Calculations on the second transition state in the aqueous oxidation of the Si-Si bond of Si(SiH3)2(OH)-SiH3 (a cluster model of silicon) by HO2⁻ (2 further explicit waters, etchant at 1 mol/L, multistep oxidation; at this point: Si-O forms, Si-Si breaks, O-O breaks and H transfer) with B3LYP-D4/C-PCM yield a Si-Si distance (bond to the leaving group) of 2.516 Å and a magnitude of the imaginary frequency of 327 cm-1.
With B3LYP-D4/C-PCM, we obtain for the second transition state in the aqueous cleavage of the Si-Si bond of Si(SiH3)2(OH)-SiH3 (a cluster model of silicon) by F⁻ (no further explicit waters, etchant at 1 mol/L, associative path; at this point: Si-Si breaks) a Si-Si distance (bond to the leaving group) of 3.730 Å and a magnitude of the imaginary frequency of 62 cm-1.
Calculations on the transition state in the aqueous cleavage of the Si-Si bond of SiH3-SiH3 (a cluster model of silicon) by HF with acetic acid (3 further explicit waters, etchant at 1 mol/L, its parts already together, direct path with no adduct; at this point: Si-F forms, Si-Si breaks and 4 H transfers) with B3LYP-D4/C-PCM yield a Si-Si distance (bond to the leaving group) of 3.306 Å, a magnitude of the imaginary frequency of 198 cm-1, a Si-F distance (forming bond) of 1.666 Å and an angle between the forming bond and the bond to the leaving group of 166 degrees.
With B3LYP-D4/C-PCM, we obtain for the first transition state in the aqueous cleavage of the Si-Si bond of Si(OH)3-SiH3 (a cluster model of silicon) by HF (4 further explicit waters, etchant at 1 mol/L, associative path; at this point: Si-F forms) a Si-Si distance (bond to the leaving group) of 2.332 Å, a magnitude of the imaginary frequency of 119 cm-1, a Si-F distance (forming bond) of 2.286 Å and an angle between the forming bond and the bond to the leaving group of 77 degrees.
Calculations on the third transition state in the aqueous cleavage of the Si-Si bond of Si(SiH3)F2-SiH3 (a cluster model of silicon) by water (3 further explicit waters, in pure water, associative path; at this point: 3 H transfers) with B3LYP-D4/C-PCM yield a Si-Si distance (bond to the leaving group) of 4.130 Å and a magnitude of the imaginary frequency of 393 cm-1.
Calculations on the third transition state in the aqueous cleavage of the Si-Si bond of Si(OH)3-SiH3 (a cluster model of silicon) by OH⁻ (6 further explicit waters, etchant at 1 mol/L, associative path; at this point: H transfer) with B3LYP-D4/C-PCM yield a Si-Si distance (bond to the leaving group) of 4.062 Å and a magnitude of the imaginary frequency of 981 cm-1.
With ωB97X-D3(BJ), we obtain for the transition state of the gas-phase reaction Ru(tmm)(CO)2 + Si(OH)3(Si(OH)3) → Ru(Si(OH)3)2(tmm)(CO)2 (singlet path; second reactant: a molecular model of an oxygen vacancy, which is an Si-Si bond; surface modeled: silica; tmm: trimethylenemethane) a Si-Si distance (breaking bond) of 2.35 Å, a Si-Si Mayer bond order (breaking bond) of 0.84, a Ru-Si distance (shorter forming bond) of 3.34 Å, a Ru-Si Mayer bond order (shorter forming bond) of 0.05, a Ru-Si distance (longer forming bond) of 3.39 Å and a Ru-Si Mayer bond order (longer forming bond) of 0.05.
With B3LYP-D4/C-PCM, we obtain for the second intermediate in the aqueous cleavage of the Si-Si bond of Si(OSiH3)(SiH3)(OH)-SiH3 (a cluster model of silicon with oxygen) by OH⁻ (3 further explicit waters, etchant at 1 mol/L, associative path; at this point: with the bond broken and a new group on the center) a Si-Si distance (bond to the leaving group) of 4.233 Å.
With B3LYP-D4/C-PCM, we obtain for the first transition state in the aqueous cleavage of the Si-Si bond of SiH(SiH3)(OH)-SiH3 (a cluster model of silicon) by water (3 further explicit waters, in pure water, associative path; at this point: Si-O forms and 2 H transfers) a Si-Si distance (bond to the leaving group) of 2.361 Å, a magnitude of the imaginary frequency of 631 cm-1, a Si-O distance (forming bond) of 1.849 Å and an angle between the forming bond and the bond to the leaving group of 94 degrees.
Calculations on the transition state of the gas-phase oxidative addition Pt(acac)2 + Si2H6 → Pt(SiH3)2(acac)2 (singlet path; acac: acetylacetonate) with ωB97X-D3(BJ) yield a Si-Si distance (breaking bond) of 2.46 Å, a Si-Si Mayer bond order (breaking bond) of 0.90 and a Pt-Si distance (forming bond) of 2.63 Å.
With B3LYP-D4/C-PCM, we obtain for the first intermediate in the aqueous cleavage of the Si-Si bond of Si(OH)F-Si on an edge of a ten-atom cage cut from silicon and capped with H, as on a (100) face (a cluster model of silicon) by OH⁻ (3 further explicit waters, etchant at 1 mol/L, associative path; at this point: adduct) a Si-Si distance (bond to the leaving group) of 2.465 Å.
Calculations on the second intermediate in the aqueous cleavage of the Si-Si bond of SiH2(OH)-SiF3 (a cluster model of silicon) by water (3 further explicit waters, in pure water, associative path; at this point: adduct) with B3LYP-D4/C-PCM yield a Si-Si distance (bond to the leaving group) of 2.587 Å.